{"compound": "a-GaZnO (Ga:Zn = 2:1)", "system": "O atom (bonded to 3 Ga and 1 Zn; 2.95 Å from the defect) at interstitial H (charge -1; as H on metal; nearest metals Ga at 1.5 Å, Zn at 2.4 Å, Ga at 2.5 Å, Ga at 2.9 Å and Ga at 3.3 Å)", "method": "LAK on r2SCAN geometries", "remark": "such values missed their lab check; a learned potential made the glass; usually not the lowest form at this charge", "quadrupole coupling C_Q of ¹⁷O [MHz]": -2.64}
{"compound": "aluminum and hydrogen co-doped monoclinic ZrO2 (P21/c) with cation-site and anion-site dopant fractions of 6.25% and 3.12% respectively", "system": "fully relaxed, single Zr30Al2O62H2 SQS", "method": "r2SCAN", "mean static permittivity (at fixed strain)": 19.4, "lowest principal static permittivity (at fixed strain)": 16.3, "middle principal static permittivity (at fixed strain)": 20.0, "highest principal static permittivity (at fixed strain)": 22.0}
{"compound": "bare Au(111)", "system": "ordered monolayer of the carboxylic acid C11H5F17O2 (R-COOH → RCOO* + ½ H2, R = 1H,1H,2H,2H-perfluorodecyl), 2.75 molecules per nm², 1 per cell", "method": "rev-vdW-DF2", "remark": "this kind of calculation missed its lab check; without the herringbone reconstruction", "monolayer thickness (from the uncoated surface's top atom to the molecules', not counting H) [Å]": 12.4}
{"compound": "intermetallic RhAl", "space_group": "Pm-3m", "system": "vacancy-assisted Re migration, on the Al sublattice, in a pair with one Al vacancy", "method": "RPBE on r2SCAN geometries", "remark": "not checked against measurements", "solute-vacancy binding energy (positive if they attract) [eV]": 0.04}
{"compound": "reaction Ni(CH2CHCH2)(Cp)* → Ni(CH2CCH2)(Cp)* + H* on Si-terminated NiSi2(111) precovered with 5.2 CH3 per nm²", "system": "cell cross-section 1.15 nm^2", "method": "harmonic transition-state theory on r2SCAN+rVV10//rev-vdW-DF2", "remark": "the same calculation in rev-vdW-DF2 missed its lab check on clean surfaces' barriers; DFT didn't follow the whole path; may be too fast, as any rise to the separated fragments isn't counted", "log10 of the forward rate constant in s⁻¹ (200 °C)": -4.8, "log10 of the forward rate constant in s⁻¹ (300 °C)": -1.6, "log10 of the forward rate constant in s⁻¹ (400 °C)": 0.7, "log10 of the reaction probability per collision from the gas (300 °C, if the layer doesn't block it)": -13.2}
{"compound": "Ti(CH3)Cl3 + SiH2I2 → Ti(CH3)Cl2I + SiH2ClI (gas-phase ligand exchange)", "method": "PBE0-D3(BJ)//ωB97X-D3(BJ)", "remark": "not checked against measurements", "activation enthalpy at 298 K (from separated reactants, singlet path) [kJ/mol]": 82.6}
{"compound": "one Zn adatom at the A step of Ag(111), the step with a square microfacet", "method": "transition-state theory on PBEsol with r2SCAN+rVV10's prefactor", "remark": "the same calculation in r2SCAN+rVV10 missed its lab check on barriers; the prefactor is assumed, and may be tenfold off", "rate per path of descending the step by exchange (25 °C) [s⁻¹]": 5.9e+07, "rate per path of descending the step by exchange (100 °C) [s⁻¹]": 4.6e+08, "rate per path of descending the step by exchange (250 °C) [s⁻¹]": 4.7e+09, "rate per path of descending the step by exchange (400 °C) [s⁻¹]": 1.7e+10}
{"compound": "bare Cu(111)", "system": "C atom (bonded to 3 H and O; one of 4 alike) of intact adsorbed Ge(OMe)4, coverage 1.14 per nm²", "method": "RPBE ΔSCF on r2SCAN+rVV10 geometries", "remark": "not checked against measurements; at best metastable, as a reacted form is lower; the hole is probably overscreened in this small cell; a charge-transfer final state, so the main line may lie higher", "core-level C 1s binding-energy shift (relative to C bonded to 3 H and O in gaseous Ge(OMe)4, after adding the adsorbate-free surface's work function) [eV]": -1.25}
{"compound": "V_Si near the Al2O3/4H-SiC(0001) interface", "system": "0.8 Å into 4H-SiC from interface 1, the Si face (0001) against Al2O3, site bonded to 3 C + 1 O", "method": "TASK", "remark": "one site in one model; the defect moves or rebonds away from this site; includes a wider rearrangement of the stack; a broken-symmetry spin state; the same calculation in HSE06 missed its lab check", "effective correlation energy U (charge 0) [eV]": -1.47, "effective correlation energy U (charge -1) [eV]": 0.87}
{"compound": "amorphous mixed oxide of indium, gallium and zinc in the atomic proportions 3:1:2", "system": "Zn atom (bonded to 4 O; 3.95 Å from the defect) at interstitial H (charge -1; as H on metal; nearest metals In at 1.9 Å, In at 2.0 Å, Zn at 2.3 Å, Zn at 2.8 Å and In at 3.2 Å)", "method": "r2SCAN", "remark": "such values missed their lab check; a learned potential made the glass; usually not the lowest form at this charge", "quadrupole coupling C_Q of ⁶⁷Zn [MHz]": -27.4, "field-gradient asymmetry η": 0.24}
{"compound": "hydrogenated amorphous SiC with 42 atomic percent hydrogen (simulated as Si40C44H60)", "system": "reaction Si-C + H2S → Si-SH + H-C of one molecule with one Si-C bond, at one 1.9 Å bond picked for a low transition state, with the attacked Si bonded to 4 C, and the leaving C to 4 Si at angles of 86°, 121° and 122° to the bond, with the molecule beside it, before it reacts", "method": "r2SCAN+rVV10", "remark": "the glass is a bond-switching model", "distance from the attacked Si to the leaving C [Å]": 1.90, "distance from the attacked Si to the molecule's S [Å]": 3.19, "distance from the molecule's S to the transferred H [Å]": 1.34, "distance from the leaving C to the transferred H [Å]": 4.40}
{"compound": "alpha-quartz SiO2", "system": "N_O-Li_i complex, charge +1, spin 1/2, about C1 symmetry, nucleus: O with 2 Si at 1.59 to 1.62 Å, 2.71 Å from the atom with the most spin", "method": "r2SCAN on HSE06 geometries", "quadrupole coupling eQVzz/h of ¹⁷O [MHz]": -4.87, "net spin on the atom (in its Voronoi cell) [electrons]": 0.024}
{"compound": "reaction Mo(PhEt)2* → Mo(PhEt)* + PhEt* on Mo(321) precovered with 9.0 NH per nm²", "system": "1.67 nm² cell, PhEt: ethylbenzene", "method": "rev-vdW-DF2", "remark": "this method missed its lab check on clean surfaces' barriers; the saddle has no imaginary mode on a rigid slab; the layer rearranges into a higher form than its reference, and a lower one may exist; the search may have missed a lower arrangement of the layer; getting through the layer probably has a higher barrier; it binds differently on the clean surface", "energy of the transition state less that on the clean surface, both relative to the gas [eV]": 4.83}
{"compound": "zirconium boride (ZrB2)", "space_group": "P6/mmm", "system": "additional atom of tungsten, having replaced one B by kick-out, that B pushed off its site", "method": "r2SCAN", "magnetic moment of W [μB]": 0, "relaxation volume [Å³]": 32.7, "shortest W-B distance [Å]": 2.01}
{"compound": "zircon (ZrSiO4)", "system": "F_O-La_Zr complex, most stable geometry for each charge state", "method": "HSEsol", "remark": "the supercell may bias an open shell's anisotropy; not checked against measurements", "slope of the formation energy with tensile biaxial strain in the (001) plane (charge +1, Fermi level at the valence band top) [meV/%]": -269, "slope of the formation energy with tensile strain under uniaxial stress along [100] (charge +1, Fermi level at the valence band top, minimum over orientations) [meV/%]": -155, "slope of the formation energy with tensile strain under uniaxial stress along [100] (charge +1, Fermi level at the valence band top, maximum over orientations) [meV/%]": -100}
{"compound": "N dangling bond (backed by two Si) with Se in place of the N near the interface of SiO2 on Si3N4", "system": "a-Si3N4 side of interface 1, d = 4.4 Å", "method": "HISS", "remark": "one site in one model; the same calculation in HSE06 missed its lab check", "transition level above valence band of amorphous Si3N4 (+1/0) [eV]": 1.24}